First-principles data

1. VPbF6 [R-3m]: LDA (remark: doubtful: it includes the strain energy of another functional's geometry) formation energy per atom -2.9 eV/atom
2. Ti2GeN [P63/mmc], +6.75% shear strain between [0001] and [1-100]: r2SCAN near-Fermi-level density of states (DOS, window half-width ≈ 0.2 eV) 0.507 states/eV per atom, energy relative to the unstrained structure 23.41 meV per atom, shearing stress (τ) 8.590 GPa
3. Fr2AsOF5 [I4mm], at 1.5 GPa: HSE06 volume 21 Å³/atom
4. PbBa3O4 [Amm2]: PBEsol volume 20 Å³/atom
5. Bi2Zn2RbCs [P4mm]: PET-MAD-S 1.6 (machine-learned potential) compression modulus 15 GPa
6. AgF, two-dimensional (2D) nanosheet, +2% biaxial strain in its plane: HSE06 CBM depth below vacuum 4.8 eV
7. Ta5In3 [Cmmm]: PBEsol θD^el 277.1 K
8. Al4Nb [I4/m]: WC calculated energy band gap 0.0 eV